Calculated properties

cubic Fe2 Mn1 Ni1 (space group Fm-3m, #225), same cell size and shape as Fe2MnPt by rVV10 → magnetic moment 2.2 μB per atom
L10 CoNi (space group P4/mmm, #123), relaxed from Cmmm by PBEsol → magnetic moment 1.2 μB per atom; vs measured: Co0.5Ni0.5 (alloy, fcc, Fm-3m): saturation moment per atom = 1.173 μB (298 K)
tetragonal Ba2 F6 Fe1 (space group I4/mmm, #139) by TASK → magnetic moment 0.4 μB per atom
tetragonal Fe2 Pb3 Rh8 Sn1 Zn2 (space group I4/mmm, #139), uniaxial [001] strain of -1.6% by HSE06 (remark: doubtful: the cells may be in different spin or electronic states, so their differences needn't come from the stated change) → magnetic moment 0.5 μB per atom
α-NiMoO4 by PBEsol+SOC → magnetic moment 0.3 μB per atom
triclinic Cl2 Fe1 N3 S1 Se1 (space group P-1, #2) by LAK → magnetic moment 0.4 μB per atom
hexagonal Al1 Au1 Nd1 (space group P-62m, #189), same cell size and shape as NdCuAl by v2-sregTM → magnetic moment 1.1 μB per atom
trigonal Ir1 O6 Rh1 Sr1 (space group P312, #149) by r2SCAN → magnetic moment 0.2 μB per atom
orthorhombic Fe5 Ni1 Pd1 Pt1 (space group Imma, #74) by PBEsol → magnetic moment 1.8 μB per atom
LaMnNP (space group P4/nmm), spins ferromagnetic by TM → magnetic moment 0.4 μB per atom
cubic Au1 Fe4 Mo1 (space group F-43m, #216), (001) biaxial strain, ε∥ = +2%, ε⊥ = 0 by TM (remark: doubtful) → magnetic moment 1.1 μB per atom
trigonal Co1 Cu2 Pt2 (space group P-3m1, #164), same cell size and shape as CoNi2Cu2 by v2-sregTM → magnetic moment 0.4 μB per atom
rhombohedral Bi1 Fe1 Ga2 O6 (space group R3, #146), same cell size and shape as BiIn2FeO6 by LDA → magnetic moment 0.5 μB per atom
ilmenite-type MnGeO3 (space group R-3, #148), -0.5% isotropic strain within the (0001) plane by r2SCAN → magnetic moment 0.0 μB per atom
NiGaF5 (space group Immm) by HLE17 → magnetic moment 0.3 μB per atom
orthorhombic Ag1 Co1 Cu1 Ni1 (space group Pmm2, #25), uniaxial [001] strain of +1% by HSE06 → magnetic moment 0.7 μB per atom
monoclinic Al2 C1 Ce2 Ru2 (space group C2/m, #12), -1.5% strain along the [100] axis, no transverse cell relaxation by PBEsol → magnetic moment 0.1 μB per atom
hexagonal Co7 Ti1 (space group P-6m2, #187) by PBEsol+SOC (remark: doubtful) → magnetic moment 1.1 μB per atom
rhombohedral Co3 Hf2 Mn1 (space group R-3m, #166) by PBEsol+SOC → magnetic moment 0.4 μB per atom
tetragonal Au5 Mn3 (space group P4/mmm, #123) by r2SCAN → magnetic moment 1.6 μB per atom
hexagonal Fe1 O1 (space group P6_3/mmc, #194), uud spin arrangement by LDA → magnetic moment 0.6 μB per atom
VO2(R) by LDA+SOC → magnetic moment 0.3 μB per atom
orthorhombic Al6 Co5 Cu1 (space group Cmmm, #65) by BLYP → magnetic moment 0.1 μB per atom
hexagonal Ni7 Zr1 (space group P-6m2, #187), same cell size and shape as NbNi7 by r2SCAN → magnetic moment 0.3 μB per atom
orthorhombic Al5 Mn3 (space group Cmmm, #65), +1.5% isotropic strain within the (001) plane by PBEsol → magnetic moment 0.0 μB per atom
TaTiCoIn (space group P4mm) by PBEsol → magnetic moment 0.2 μB per atom
La2MnPt3As4 (space group P-4m2), spins ferromagnetic by PBEsol → magnetic moment 0.4 μB per atom
tetragonal Fe4 Si4 U1 (space group I4/m, #87), +2.4% isotropic strain within the (001) plane by PBEsol (remark: not the ground state) → magnetic moment 0.3 μB per atom
K2NiF4-type Rb2MnF4 by r2SCAN → magnetic moment 0.7 μB per atom
hexagonal Mn3 Sn1 (space group P6_3/mmc, #194), pressure: 2 GPa by rVV10 → magnetic moment 1.3 μB per atom
trigonal Cl6 Re1 (space group P-31m, #162), +1% isotropic strain within the (0001) plane by TASK → magnetic moment 0.1 μB per atom
beta-O (space group R-3m) by N12 → magnetic moment 1.0 μB per atom